We ran rev-vdW-DF2//r²SCAN+rVV10 on the reaction Ta(NMe2)5 → Ta(NMe2)4* + NMe2* (Ta(NMe2)5 = pentakis(dimethylamido)tantalum) at a full inhibitor layer of bis(dimethylamino)dimethylsilane (bound by SiMe2(NMe2)2 → SiC6H17N2* + ½ H2; 1.9 per nm²), less one molecule per cell, on bare Ru(0001) slab (surface cell area 1.57 nm²) (remark: not checked against measurements; an unconfirmed saddle; the inhibitors move aside, over an unknown barrier) and found that its apparent activation energy relative to the separated reactants is 0.22 eV, its activation energy Ea referenced to the adsorbed state is 1.26 eV and its TS energy on the inhibited surface relative to that on the uninhibited surface, each at its best site is 1.81 eV.

When the reaction N-H* + Mo(MeCp)(CO)2(NO) → N-Mo(CO)2(NO)* + MeCpH (Mo(MeCp)(CO)2(NO) = dicarbonyl(methylcyclopentadienyl)(nitrosyl)molybdenum) at a full inhibitor layer of acetylacetone (enol) (bound by Hacac + NH2* → C5H7O2* + NH3; 3.4 per nm²), less one molecule per cell, on amorphous Si3N4 with 4.3 NH2 and 4.3 NH per nm² (1.16 nm² cell) is calculated with HSE06-D3(BJ)//r²SCAN+rVV10 (remark: not checked against measurements; an unconfirmed saddle; its edge-sharing tetrahedra may be unusually reactive; one patch of a glass that a learned potential made; the slab has a lower form), the apparent activation energy relative to the separated reactants is 1.88 eV, the activation energy Ea referenced to the adsorbed state is 2.72 eV and the TS energy on the inhibited surface relative to that on the uninhibited surface, each at its best site is 1.40 eV.

We ran ωB97M-V//r²SCAN+rVV10 on the reaction O-H* + Ru(dmpd)2 → O-Ru(dmpd)* + Hdmpd (Ru(dmpd)2 = bis(2,4-dimethylpentadienyl)ruthenium) at a full inhibitor layer of bis(dimethylamino)dimethylsilane (bound by SiMe2(NMe2)2 + H* → SiC4H12N* + C2H7N; 2.1 per nm²), less one molecule per cell, on amorphous SiO2 with 4.1 OH per nm² (1.45 nm² cell) (remark: not checked against measurements; one patch of a glass that a learned potential made; the reference layer relaxed to a lower form; the slab has a lower form) and found that its apparent activation energy relative to the separated reactants is 0.51 eV, its activation energy Ea referenced to the adsorbed state is 1.40 eV, its TS energy on the inhibited surface relative to that on the uninhibited surface, each at its best site is 0.38 eV, its final-state energy with products adsorbed, relative to reactants at infinite separation is -0.57 eV and its net reaction energy with reactants and products at infinite separation is 0.99 eV.

We ran r²SCAN+rVV10 on the reaction Mo(cht)(CO)3 → Mo(cht)(CO)2* + CO* (Mo(cht)(CO)3 = tricarbonyl(cycloheptatriene)molybdenum) on bare W(110) slab (surface cell area 1.13 nm²) (remark: this method missed its lab check on barriers) and found that its apparent activation energy relative to the separated reactants is -6.07 eV.